First-principles data

1. HfO2 (Pca21), Ti on Hf's site next to interstitial O, charge -1, spin 1/2, about C1 symmetry, nucleus: Hf with 7 O at 2.06 to 2.23 Å, 2.06 Å from the atom with the most spin: PBEsol on HSE06 geometries (remark: this charge is never the stable one; the electron may be partly the host's own) atomic spin population (Voronoi partitioning) -0.006 electrons
2. 4H-SiC (P63mc), F on C's site next to vanadium (V, which isn't a vacancy) on Si's site, 4H polytype, charge -1, spin 3/2, on the hexagonal site of Si and the quasi-cubic site of C, about Cs symmetry, nucleus: Si with 4 C at 1.84 to 1.91 Å, 3.08 Å from the atom with the most spin, mean of 2 alike: PBEsol on HSE06 geometries atomic spin population (Voronoi partitioning) 0.035 electrons
3. HfZrO4 (Pc), F on O's site next to La on Zr's site, polar orthorhombic phase, Hf and Zr in alternate (001) planes, charge -1, spin 1/2, on the O site with 1 Hf and 2 Zr at a mean 2.11 Å, about C1 symmetry, nucleus: Hf with 7 O at 2.06 to 2.23 Å, 3.38 Å from the atom with the most spin: r2SCAN on HSE06 geometries (remark: this charge is never the stable one) atomic spin population (Voronoi partitioning) 0.024 electrons